Computed values

orthorhombic AuCu3In in Imma, no. 74, (0 0 1) facet, 19.1 Å film; r²SCAN; work function: 4.31 eV